Calculated properties

TlCuHfSe₃ [Cmcm, orthorhombic], temperature: 600, bands: hse06, carriers: electrons, doping: 19; strained cells' stresses (r²SCAN+rVV10); longitudinal (P-wave) modulus fed into AMSET: 83 GPa
ordered Sn₀.₅Ge₀.₅Te [Cc, monoclinic]; strained cells' stresses (r²SCAN); longitudinal (P-wave) modulus fed into AMSET: 55 GPa
Tl2GeTe3 [P21/c], temperature: 600, bands: hse06, carriers: holes, doping: 19; strained cells' stresses (r²SCAN+rVV10); longitudinal (P-wave) modulus fed into AMSET: 36 GPa
Cd₃Se₂S [Cc, monoclinic]; strained cells' stresses (r²SCAN+rVV10); longitudinal (P-wave) modulus fed into AMSET: 77 GPa
TlInSeS [R3m, rhombohedral], temperature: 300, bands: hse06, carriers: electrons, doping: 19; strained cells' stresses (r²SCAN+rVV10); longitudinal (P-wave) modulus fed into AMSET: 86 GPa
Cu₂MoO₄ [P2/c, monoclinic], temperature: 900, bands: hse06, carriers: electrons, doping: 19; strained cells' stresses (r²SCAN+U); longitudinal (P-wave) modulus fed into AMSET: 106 GPa
Cu2O [Pn-3m], temperature: 600, bands: hse06, carriers: holes, doping: 21; strained cells' stresses (r²SCAN); longitudinal (P-wave) modulus fed into AMSET: 137 GPa
HgTe6 [C2]; strained cells' stresses (r²SCAN+rVV10); longitudinal (P-wave) modulus fed into AMSET: 43 GPa
InGaTe2 [Pm]; strained cells' stresses (r²SCAN+rVV10); longitudinal (P-wave) modulus fed into AMSET: 44 GPa
ordered AuIn₀.₅Ga₀.₅Te₂ [I222, orthorhombic], temperature: 600, bands: hse06, carriers: electrons, doping: 19; strained cells' stresses (r²SCAN); longitudinal (P-wave) modulus fed into AMSET: 31 GPa
BiCuS₂ [Pnma, orthorhombic], temperature: 600, bands: hse06, carriers: electrons, doping: 19; strained cells' stresses (r²SCAN+rVV10); longitudinal (P-wave) modulus fed into AMSET: 96 GPa
ordered NaInBiSb₂.₅As₀.₅ [P2₁/m, monoclinic], temperature: 600, bands: hse06, carriers: electrons, doping: 19; strained cells' stresses (r²SCAN); longitudinal (P-wave) modulus fed into AMSET: 39 GPa
Ge2TeSe [R3m], temperature: 900, bands: hse06, carriers: electrons, doping: 19; strained cells' stresses (r²SCAN+rVV10); longitudinal (P-wave) modulus fed into AMSET: 74 GPa
LaAgSe2 [P-421m]; strained cells' stresses (r²SCAN+rVV10); longitudinal (P-wave) modulus fed into AMSET: 81 GPa
Mg3BiSb5 [I212121]; strained cells' stresses (r²SCAN+rVV10); longitudinal (P-wave) modulus fed into AMSET: 51 GPa
La₆MoO₁₂ [R3̄, rhombohedral]; strained cells' stresses (r²SCAN); longitudinal (P-wave) modulus fed into AMSET: 202 GPa